Calculated properties

monoclinic SnSi3O8 [P2/m, no. 10], N-on-O substitution (NO) (site 4 of 4), 6.25% N-doped
functional: PBE
a-axis length: 4.355 angstrom
cell length b: 2.842 angstrom
unit-cell parameter c: 8.901 angstrom
average nearest-neighbor distance at the 3-coordinate dopant site: 1.960 angstrom
relative change in mean atomic volume: 0.910 %

(110) orthorhombic TiCoCu2 surface [Pmmm, no. 47], 6.5 Å thick film
functional: revPBE
remark: doubtful
N(E) within ~0.2 eV of EF: 0.980 states/eV per atom
highest spin magnetic moment among all atomic sites: 0.943 Bohr magnetons

Zn3InGaO6 [R3m], Cd substituting for In, 1 in 4
functional: PBEsol
a-axis length: 3.289 angstrom
unit-cell parameter c: 41.48 angstrom
average nearest-neighbor distance at the 6-coordinate dopant site: 2.252 angstrom
relative change in mean atomic volume: 0.222 %

(010) monoclinic Ga3AlSb4 surface [Cm, no. 8], 10.8 Å thick film
functional: PBE+D4
calculated energy gap: 0.5 eV